Simulation summary

| compound | space group | case | theory | remark | result | experiment |
|---|---|---|---|---|---|---|
| SnTi₂ZrS₈ | Pm | isolated sheet, layer count 1 | DFT-LDA | doubtful: it includes the strain energy of another functional's geometry | E_form -1.27 eV/atom | - |
| GeBi₂Te₄ | R-3m | - | HSE06 hybrid DFT | - | calculated bandgap energy 1.02 eV | band gap = 0.18 eV |
| NiCoRu | P2₁/m | - | MACE-MPA-0 (machine-learned potential) | - | VRH shear modulus G 111.1 GPa; polycrystalline Young's modulus (Hill) 284.1 GPa | - |
| SnNbS₄ | P-3m1 | Al_Sn, sublattice concentration 1/4 | PBE+D3(BJ) | - | electronic DOS in a window of about ±0.4 eV centered on the Fermi energy 0.433 states/eV per atom | - |
| Co₂FeVN | Pmmm | - | DFT (PBEsol) | - | net spin moment 0.63 μB/atom | - |
| γ-Ni | - | (110) surface, 9.8 Å thick film | DFT (PBE) | - | workfunction 4.48 eV | work function = 5.04 eV (fcc, single crystal, (110) face, photoemission) |
| β-Sn | I41/amd | (001) surface, 8.7 Å film | r2SCAN+rVV10 | doubtful: it includes the strain energy of another functional's geometry | surface energy σ 0.78 J m⁻² | Sn (I41/amd): mean surface energy = 0.673 J/m² (at melting point, in vacuum, zero creep) |
| Pb₆S₅Se | P2/m | (110) surface, 3.7 Å thick film | BLYP | - | electron affinity 3.21 eV | - |